AM05 predicts that AgBiO2 (C2/m) has a ΔHf of -0.69 eV/atom.
SevenNet-l3i5 (machine-learned potential) predicts that C14 Laves phase NbFe2 has a ΔHf of -0.18 eV/atom. Measurements on it find a formation enthalpy of -14.7 kcal/mol, or -0.212 eV/atom (298 K).
PET-OMAD-S (machine-learned potential) gives Cd2MgSe3 (I-4m2) a ΔHf of -0.78 eV/atom.
DFT (r2SCAN) gives NbRuSr2O6 (P4/mmm) (remark: doubtful: it includes the strain energy of another functional's geometry) a ΔHf of -2.63 eV/atom.
PET-OMAD-S (machine-learned potential) gives ScYN2 (C2/m) a ΔHf of -1.93 eV/atom.
DFT (PBE) gives Hf3ZrO8 (Cm) a ΔHf of -3.50 eV/atom.
DFT (r2SCAN) gives SnTaSr2O6 (P4/mmm) (remark: doubtful: it includes the strain energy of another functional's geometry) a ΔHf of -2.79 eV/atom.
DFT (PBE) predicts that Al3GaCuMgO8 (R3m) (remark: doubtful: it includes the strain energy of another functional's geometry) has a ΔHf of -2.47 eV/atom.
DFT (PBEsol) gives Al3N2As (P3m1) (remark: doubtful: it includes the strain energy of another functional's geometry) a ΔHf of -0.78 eV/atom.
MACE-MPA-0 (machine-learned potential) gives I-gold(I) bromide (I4_1/amd) (remark: doubtful: it includes the strain energy of another functional's geometry) a ΔHf of -0.22 eV/atom. In experiments on AuBr (phase not stated), the formation enthalpy is -3.4 kcal/mol, or -0.0737 eV/atom (298 K).
DFT (PBE) predicts that SnSeTe (P-3m1) (remark: doubtful: it includes the strain energy of another functional's geometry) has a ΔHf of -0.11 eV/atom.
PBE+U gives Mn2GeO5 (Cmc2_1) a ΔHf of -1.88 eV/atom.
MACE-MPA-0 (machine-learned potential) gives DyGaO3 (R3c) a ΔHf of -2.83 eV/atom.
PET-OMat-S (machine-learned potential) predicts that Al3Ga3In2N8 (Pm) (ordered, space group Pm, 60% unlike pairs) has a ΔHf of -0.66 eV/atom.
DFT (PBE) predicts that Pb7S2Se5 (C2/m) has a ΔHf of -0.63 eV/atom.
PET-OMAD-S (machine-learned potential) gives ZrPbSe3 (P6_3/mmc) a ΔHf of -0.75 eV/atom.
WC gives ZnCdO2 (R3m) a ΔHf of -1.18 eV/atom.
DFT (PBEsol) gives VNbO4 (I4_1md) a ΔHf of -2.62 eV/atom.
vdW-DF-cx predicts that Al4PAs2Sb (Amm2) (remark: doubtful: it includes the strain energy of another functional's geometry) has a ΔHf of -0.39 eV/atom.
r²SCAN+rVV10 gives La2NiAl8 (P4/mmm) (remark: doubtful: it includes the strain energy of another functional's geometry) a ΔHf of -0.35 eV/atom.
DFT (PBEsol) predicts that Mg5Se2Te3 (Cm) has a ΔHf of -0.97 eV/atom.
DFT-LDA gives AlAg6Sb (Pmm2) (remark: doubtful: it includes the strain energy of another functional's geometry) a ΔHf of -0.01 eV/atom.
DFT (PBEsol) predicts that Ga2InP3 (C222) (remark: doubtful) has a ΔHf of -0.32 eV/atom.
DFT-LDA gives ZnHgTe2 (P-4m2) a ΔHf of -0.27 eV/atom.